crystal	space group	case	functional	remark	formation energy E_f [eV]
tetragonal MgRh2PtB	P4/mmm	neutral Rh vacancy defect, 30-atom simulation cell, with respect to the elemental phases	r2SCAN	-	0.90
monoclinic ordered GeS0.375Te0.625	Cm	neutral Li interstitial, 32-atom simulation cell, with respect to the elemental phases	LDA	doubtful: it includes the strain energy of another functional's geometry	-0.56